r2SCAN predicts that orthorhombic TaVCoPt (#47) has a ρλ along the worst axis of 18.4 ×10⁻¹⁶ Ω m².